Computed values

InGa5BAs7 (space group R3m), -3% uniaxial strain along [0001]; r2SCAN+rVV10; volume 22 Å³ per atom
Cs3Au3P2 (space group R-3m, rhombohedral), +1.5% uniaxial strain parallel to [11-20]; r²SCAN; volume 33 Å³ per atom
Sn2AsSe (space group R-3m); HSE; volume 25 Å³ per atom
ScAlN2 (space group I41/amd, tetragonal), under 8 GPa; GGA-PBEsol; volume 10 Å³ per atom
Ce4Mn4SiGe3 (space group I4mm, tetragonal); r²SCAN; volume 19 Å³ per atom
Sc2RuCo (space group P4/mmm, tetragonal); LDA; volume 15 Å³ per atom
AlGa7N8 (space group P3m1, trigonal); GGA-PBEsol; volume 11 Å³ per atom
TiPtGe (space group P63mc, hexagonal); SOGGA; volume 16 Å³ per atom
Be2HgZn3O6 (space group P3m1, trigonal); LDA; volume 10 Å³ per atom
TaCo2P2 (space group P-3m1, trigonal); MS0; volume 13 Å³ per atom
CdSn4S5 (space group R-3m, rhombohedral); r²SCAN; volume 24 Å³ per atom
BeHg3Se2Te2 (space group Pmm2); r²SCAN; volume 29 Å³ per atom
In4PSb3 (space group Amm2, orthorhombic); GGA-PBEsol; volume 32 Å³ per atom
RuSbAs (space group Pmn21, orthorhombic); HSE; volume 19 Å³ per atom
Ag4ZnCuAl2 (space group Cmmm, orthorhombic); GGA-PBEsol; volume 15 Å³ per atom
Pb3HgSeTe3 (space group Amm2, orthorhombic); GFN1-xTB (tight binding) (remark: doubtful: it relaxed to a cell whose proportions differ from the given one's by over 8%); volume 28 Å³ per atom